DFT results

monoclinic gallium(III) oxide, Fe incorporated on the Ga sublattice, charge 0, spin 5/2, on the Ga site with 6 O at a mean 2.00 Å, about Cs symmetry, nucleus: Ga with 6 O at 1.94 to 2.07 Å, 3.05 Å from the atom with the most spin, mean of 2 alike / r²SCAN on HSE06 geometries (remark: the isotropic part lacks core polarization; in a test radical the isotropic part was over 25% off the all-electron value) / isotropic ⁶⁹Ga hyperfine coupling a 4.67 MHz / axial ⁶⁹Ga hyperfine coupling b (A∥ = a + 2b) 0.71 MHz
wurtzite GaN (P63mc), Co on Ga's site, charge -1, spin 3/2, about C3v symmetry, nucleus: Ga with 4 N at 1.91 to 1.97 Å, 3.17 Å from the atom with the most spin, mean of 3 alike / PBEsol on HSE06 geometries (remark: the isotropic part lacks core polarization) / isotropic ⁶⁹Ga hyperfine coupling a 5.08 MHz / axial ⁶⁹Ga hyperfine coupling b (A∥ = a + 2b) 0.73 MHz
InGaZnO4 (P2/m), Ag on Ga's site, Ga and Zn ordered in rows, charge -1, spin 1/2, about Cs symmetry, nucleus: Ga with 5 O at 1.90 to 1.97 Å, 3.08 Å from the atom with the most spin / HSE06 (remark: the isotropic part lacks core polarization) / isotropic ⁶⁹Ga hyperfine coupling a -30.7 MHz / axial ⁶⁹Ga hyperfine coupling b (A∥ = a + 2b) 0.43 MHz